Calculations on the (0001) surface of Y2Pt6Si (R-3m) (17.3 Å film) with hybrid DFT (HSE06) (remark: doubtful: it includes the strain energy of another functional's geometry) yield a surface energy of 0.93 J m⁻².

Calculations on N substituting for C (next to 6 W) in NbW2C3 (P-6m2) (1 in 12) with optB88-vdW yield a density of electronic states g(E) within roughly 0.4 eV on either side of the Fermi level of 0.314 states/eV per atom.

With MS-PBEl, we obtain for Ba3CaSr2Fe2O12 (P-4) (remark: doubtful) a total magnetic moment per atom of 0.40 μB per atom.

With DFT (r2SCAN), we obtain for a neutral palladium-on-lanthanum antisite defect in La2PdZnO6 (R-3, No. 148) (periodic cell with 30 atoms) a calculated maximum bandgap in the neighbourhood of the Fermi energy of 0.887 eV and a calculated HOMO-LUMO gap of 0.887 eV.

With PET-MAD-S 1.6 (machine-learned potential), we obtain for TiAgZnIn (P4mm, No. 99) a ΔHf of -0.13 eV atom⁻¹.

Calculations on a tungsten-on-titanium substitution in Ti2Ga (I4/mmm, No. 139) (sublattice concentration 1/18) with BEEF-vdW (remark: doubtful: it includes the strain energy of another functional's geometry) yield a ΔE_sub of 0.73 eV.

With r2SCAN+D3(BJ), we obtain for Sn3ZnO4 (Amm2, No. 38) a hole effective mass (harmonic mean over directions) of 0.744 m₀.

Calculations on LiSrP (P-6m2, No. 187) with r2SCANh yield a calculated maximum bandgap in the neighbourhood of the Fermi energy of 1.608 eV and a calculated HOMO-LUMO gap of 1.608 eV.